DFT results

We ran PBEsol on neutral hydrogen at an interstitial site in hafnium phosphide Hf3P [Cmcm] (24-atom cell, Hf-rich) and found that its defect formation energy is -0.68 eV.

When a neutral carbon-site vacancy (3-fold site) in PbC4O4 [I4_1/amd] (36-atom cell, from the pure elements) is calculated with MACE-MPA-0 (machine-learned potential), the defect formation energy is 1.21 eV.

When neutral antisite phosphorus on the arsenic sublattice (site 4 of 5) in In7GaP3As5 [P1] (32-atom cell, from the pure elements) is calculated with PBEsol+D3 (remark: doubtful: it includes the strain energy of another functional's geometry), the defect formation energy is 0.05 eV.

We ran r2SCAN+SOC on a neutral copper-site vacancy (site 4 of 5) in Sc-Zr-Cu compound ScZrCu10 [Pmmm] (24-atom cell, from the pure elements) (remark: doubtful: it includes the strain energy of another functional's geometry) and found that its defect formation energy is 1.25 eV.

We ran HSE06 on a neutral Co vacancy in FeRh2Co [I-4m2] (32-atom cell, from the pure elements) (remark: doubtful: it includes the strain energy of another functional's geometry) and found that its defect formation energy is 2.14 eV.

When a neutral platinum-site vacancy in barium platinum telluride BaPtTe [P6_3/mmc] (24-atom cell, from the pure elements) is calculated with SevenNet-l3i5 (machine-learned potential), the defect formation energy is 0.00 eV.

We ran HSE06 on a neutral palladium-site vacancy (site 1 of 4) in Ba-Ca-Pd compound BaCa3Pd8 [P3m1] (36-atom cell, from the pure elements) (remark: doubtful: it includes the strain energy of another functional's geometry) and found that its defect formation energy is 1.52 eV.

We ran PET-OMat-S (machine-learned potential) on neutral antisite molybdenum on the titanium sublattice (site 3 of 4) in Ti2MoC2Si [P3m1] (48-atom cell, from the pure elements) and found that its defect formation energy is 1.45 eV.

We ran PBEsol on a neutral gallium-site vacancy in yttrium gallium tin germanide Y2GaSnGe [P2_1/m] (30-atom cell, from the pure elements) and found that its defect formation energy is 1.18 eV.

We ran PBEsol on a neutral iron interstitial in La2Fe2GeSi [P4mm] (24-atom cell, from the pure elements) and found that its defect formation energy is 1.62 eV.

When a neutral Cu vacancy (next to 4 Ag, 2 Al and 6 Cu) in Ag6Cu5Al [Amm2] (36-atom cell, from the pure elements) is calculated with r²SCAN, the defect formation energy is 0.77 eV.

When neutral antisite niobium on the gold sublattice in Nb-Rh-Au compound Nb2RhAu2 [Immm] (35-atom cell, from the pure elements) is calculated with LDA (remark: doubtful: it includes the strain energy of another functional's geometry), the defect formation energy is 0.53 eV.

We ran PBEsol on a neutral platinum-site vacancy in Pt-Ag compound PtAg5 [P4/mmm] (24-atom cell, Pt-rich) and found that its defect formation energy is 0.95 eV.

When neutral antisite scandium on the lithium sublattice in lithium scandium niobium nitride LiSc2NbN4 [Fmm2] (32-atom cell, from the pure elements) is calculated with PET-OMat-S (machine-learned potential), the defect formation energy is -2.52 eV.

In the lab, Au (fcc, Fm-3m) shows a vacancy formation energy of 0.93 eV. When a neutral Au vacancy in Au [R-3m] (27-atom cell, from the pure elements) is calculated with SOGGA (remark: doubtful: it includes the strain energy of another functional's geometry), the defect formation energy is 0.93 eV.

We ran vdW-DF-cx on neutral antisite antimony on the bromine sublattice in CsSrSbBr6 [P312] (27-atom cell, from the pure elements) (remark: doubtful: it includes the strain energy of another functional's geometry) and found that its defect formation energy is 3.87 eV.

We ran PBEsol on a neutral Al vacancy (next to 6 Al, 7 Cu and 1 Ti) in TiCu7Al5 [C2] (26-atom cell, from the pure elements) and found that its defect formation energy is 2.23 eV.

We ran r²SCAN on neutral hydrogen at an interstitial site in Cd4Hg2S5Se [P3m1] (36-atom cell, from the pure elements) (remark: doubtful: the cell, or its vacuum, may be too small for this result) and found that its defect formation energy is 1.13 eV.

We ran r2SCAN-L on a neutral Sn vacancy (site 3 of 5) in Mg3Sn5O8 [Pm] (32-atom cell, from the pure elements) (remark: doubtful: it includes the strain energy of another functional's geometry) and found that its defect formation energy is 1.96 eV.

When neutral antisite lanthanum on the rhodium sublattice (site 2 of 3) in lanthanum rhodium silver antimonide La2Rh4AgSb3 [P-4m2] (30-atom cell, from the pure elements) is calculated with PET-OMAD-S (machine-learned potential) (remark: doubtful: it relaxed to a cell whose proportions differ from the given one's by over 8%), the defect formation energy is 1.38 eV.

When neutral antisite germanium on the silicon sublattice (next to 1 Ge, 1 Mo, 4 Si and 4 W) in WMo3Ge5Si3 [P4mm] (48-atom cell, from the pure elements) is calculated with PBEsol, the defect formation energy is 0.66 eV.

We ran r2SCAN+SOC on a neutral Sc vacancy in ScRhCu2 [P4/mmm] (32-atom cell, from the pure elements) (remark: doubtful: it includes the strain energy of another functional's geometry) and found that its defect formation energy is 3.27 eV.

When neutral antisite calcium on the antimony sublattice in calcium antimonide CaSb [P6_3/mmc] (32-atom cell, Sb-rich) is calculated with PBEsol (remark: doubtful), the defect formation energy is 2.57 eV.

When a neutral chlorine-site vacancy in cesium cadmium thallium chloride CsCdTlCl6 [P312] (27-atom cell, from the pure elements) is calculated with r2SCAN+rVV10, the defect formation energy is 2.00 eV.

When a neutral scandium interstitial in scandium indium nitride ScInN2 [Pmc2_1] (32-atom cell, from the pure elements) is calculated with TM (remark: doubtful: it includes the strain energy of another functional's geometry), the defect formation energy is 1.38 eV.

When a neutral Ga-on-Al antisite in InGa2AlAs4 [I-4] (32-atom cell, from the pure elements) is calculated with HSE06 (remark: doubtful: it includes the strain energy of another functional's geometry), the defect formation energy is 0.33 eV.

When a neutral hafnium interstitial in Hf-Co-Au compound Hf5Co2Au [I4/mcm] (32-atom cell, from the pure elements) is calculated with LDA (remark: doubtful: it includes the strain energy of another functional's geometry), the defect formation energy is 1.02 eV.

We ran LAK on neutral lithium at an interstitial site in RbMgBO3 [P2_13] (24-atom cell, from the pure elements) (remark: doubtful: it includes the strain energy of another functional's geometry) and found that its defect formation energy is 1.77 eV.

When a neutral In vacancy (site 2 of 4) in In4AlP4Sb [Cm] (30-atom cell, from the pure elements) is calculated with SCAN+rVV10 (remark: doubtful: it includes the strain energy of another functional's geometry), the defect formation energy is 4.04 eV.

When neutral antisite zirconium on the titanium sublattice (site 3 of 3) in zirconium titanium niobium nitride Zr2Ti3NbN6 [Pm] (24-atom cell, from the pure elements) is calculated with PBEsol, the defect formation energy is 0.23 eV.

We ran r²SCAN on a neutral rhodium-site vacancy in Ti-Rh-Co compound TiRhCo4 [F-43m] (24-atom cell, from the pure elements) (remark: doubtful) and found that its defect formation energy is 2.97 eV.

We ran PBEsol on a neutral lutetium-site vacancy in Lu2Ge2O7 [C2/m] (33-atom cell, from the pure elements) and found that its defect formation energy is 14.67 eV.